Simulation summary

Ti$_{2}$NbMoN$_{4}$ (P3m1, no. 156), neutral nitrogen vacancy (next to 6 Ti), vs. pure elements, 32 atoms/cell by PET-MAD-S 1.6 (machine-learned potential) -> ΔE$_{f}$ 4.2 eV
GaAl$_{4}$ (P$\bar{1}$, no. 2), neutral aluminum vacancy (next to 9 Al and 3 Ga), 35-atom cell, Al-rich growth conditions by PBEsol -> ΔE$_{f}$ 0.6 eV
B1 lead sulfide, neutral sulfur vacancy, 32-atom cell, S-rich growth conditions by PBEsol -> ΔE$_{f}$ 2.1 eV
Ga$_{2}$TeSe (P6$_{3}$mc, no. 186), neutral selenium vacancy, vs. pure elements, 32 atoms/cell by SevenNet-l3i5+D3(BJ) (machine-learned potential) (remark: doubtful) -> ΔE$_{f}$ 2.4 eV